- tetragonal AgGaSe2 (110)/tetragonal MgGeAs2 (110) interface: hybrid DFT (HSE06) (remark: not checked against measurements) valence band lineup (AgGaSe2 measured from MgGeAs2) -0.40 eV, conduction band lineup (AgGaSe2 measured from MgGeAs2) -0.52 eV
- P212121 BaSiO3(001) on F-43m GaP(100): r²SCAN+rVV10 with HSE06 band edges valence band lineup (BaSiO3 measured from GaP) -3.22 eV, conduction band lineup (BaSiO3 measured from GaP) 1.03 eV
- tetragonal ZnSnP2 (100)/tetragonal ZnSiAs2 (100) interface, coincidence cell 3: r²SCAN+rVV10 with dielectric-dependent hybrid r²SCAN band edges (remark: not checked against measurements) valence band lineup (ZnSnP2 measured from ZnSiAs2) -0.18 eV, conduction band lineup (ZnSnP2 measured from ZnSiAs2) -0.18 eV
- trigonal GeO2 (10-10)/hexagonal CuAlO2 (11-20) interface: r²SCAN+rVV10 with HSE06 band edges valence band lineup (GeO2 measured from CuAlO2) -2.87 eV, conduction band lineup (GeO2 measured from CuAlO2) -0.94 eV
- tetragonal LaOF (100)/monoclinic BiScO3 (010) interface: r²SCAN+rVV10 with HSE06 band edges valence band lineup (LaOF measured from BiScO3) -0.27 eV, conduction band lineup (LaOF measured from BiScO3) 2.53 eV
- cubic BeTe (110)/cubic CdS (110) interface: r²SCAN+rVV10 with HSE06 band edges valence band lineup (BeTe measured from CdS) 1.22 eV
- hexagonal SrAs (10-10)/monoclinic Y2S3 (10-1) interface: r²SCAN+rVV10 with HSE06 band edges valence band lineup (SrAs measured from Y2S3) 1.71 eV, conduction band lineup (SrAs measured from Y2S3) -0.06 eV
- cubic MgTe2 (110)/monoclinic PrCuS2 (001) interface: r²SCAN+rVV10 with HSE06 band edges (remark: 4f levels left out) valence band lineup (MgTe2 measured from PrCuS2) 0.06 eV, conduction band lineup (MgTe2 measured from PrCuS2) -0.26 eV
- tetragonal PrOBr (001)/cubic RuSe2 (100) interface: r²SCAN+rVV10 with HSE06 band edges (remark: 4f levels left out) valence band lineup (PrOBr measured from RuSe2) -1.94 eV, conduction band lineup (PrOBr measured from RuSe2) 2.21 eV
- cubic Dy2O3 (110)/orthorhombic ScAlO3 (001) interface: r²SCAN+rVV10 with HSE06 band edges (remark: 4f levels left out) valence band lineup (Dy2O3 measured from ScAlO3) 0.12 eV, conduction band lineup (Dy2O3 measured from ScAlO3) -0.92 eV
- cubic BeS (100)/cubic BAs (100) interface, coincidence cell 3: r²SCAN+rVV10 (remark: this method missed its lab check) valence band lineup (BeS measured from BAs) -1.60 eV, conduction band lineup (BeS measured from BAs) 0.66 eV
- P42/mnm MgF2(110) on Pnnm PtO2(110): r²SCAN+rVV10 with HSE06 band edges valence band lineup (MgF2 measured from PtO2) -3.40 eV, conduction band lineup (MgF2 measured from PtO2) 4.12 eV
- cubic AlSb (110)/cubic TlBr (110) interface: r²SCAN+rVV10 with HSE06 band edges valence band lineup (AlSb measured from TlBr) 1.36 eV, conduction band lineup (AlSb measured from TlBr) 1.06 eV
- tetragonal CuGaTe2 (110)/tetragonal ZnSnAs2 (110) interface: hybrid DFT (HSE06) (remark: not checked against measurements) valence band lineup (CuGaTe2 measured from ZnSnAs2) 0.17 eV, conduction band lineup (CuGaTe2 measured from ZnSnAs2) 0.71 eV
- tetragonal InGaSb2 (100) [zincblende (110)]/cubic GaSb (110) interface: r²SCAN+rVV10 (remark: not checked against measurements) valence band lineup (InGaSb2 measured from GaSb) 0.08 eV, conduction band lineup (InGaSb2 measured from GaSb) -0.36 eV
- Fm-3m Cs2TeBr6(111) on R-3m Bi2Te2Se(0001): r²SCAN+rVV10 with HSE06 band edges valence band lineup (Cs2TeBr6 measured from Bi2Te2Se) -0.97 eV
- cubic CdS (100)/tetragonal AlInP2 (001) [zincblende (100)] interface, coincidence cell 4: r²SCAN+rVV10 with dielectric-dependent hybrid r²SCAN band edges (remark: not checked against measurements) valence band lineup (CdS measured from AlInP2) -0.82 eV, conduction band lineup (CdS measured from AlInP2) -0.59 eV
- tetragonal CuGaSe2 (110)/tetragonal ZnGeP2 (110) interface: r²SCAN+rVV10 with dielectric-dependent hybrid r²SCAN band edges (remark: not checked against measurements) valence band lineup (CuGaSe2 measured from ZnGeP2) 0.07 eV, conduction band lineup (CuGaSe2 measured from ZnGeP2) -0.49 eV
- tetragonal CuAlSe2 (101)/hexagonal BaAgSb (10-10) interface: r²SCAN+rVV10 with HSE06 band edges valence band lineup (CuAlSe2 measured from BaAgSb) -1.88 eV, conduction band lineup (CuAlSe2 measured from BaAgSb) 0.08 eV
- trigonal Nd2O2Se (0001)/trigonal Hf2N2S (0001) interface: r²SCAN+rVV10 with HSE06 band edges (remark: 4f levels left out) valence band lineup (Nd2O2Se measured from Hf2N2S) -0.47 eV, conduction band lineup (Nd2O2Se measured from Hf2N2S) 0.77 eV
- cubic La2O3 (110)/cubic CdS (110) interface: r²SCAN+rVV10 with HSE06 band edges valence band lineup (La2O3 measured from CdS) -0.93 eV, conduction band lineup (La2O3 measured from CdS) 1.87 eV
- TiO2 (100) [P4_2/mnm]/tetragonal NbO2 (100) interface: r²SCAN+rVV10 with HSE06 band edges valence band lineup (TiO2 measured from NbO2) -2.04 eV, conduction band lineup (TiO2 measured from NbO2) -0.18 eV
- orthorhombic Ca2GeO4 (101)/tetragonal ZrSiO4 (100) interface: r²SCAN+rVV10 with HSE06 band edges valence band lineup (Ca2GeO4 measured from ZrSiO4) 0.47 eV, conduction band lineup (Ca2GeO4 measured from ZrSiO4) -0.57 eV
- Pnma CaSnO3(010) on Pnma Mg2SiO4(101): r²SCAN+rVV10 with HSE06 band edges valence band lineup (CaSnO3 measured from Mg2SiO4) -0.41 eV, conduction band lineup (CaSnO3 measured from Mg2SiO4) -2.98 eV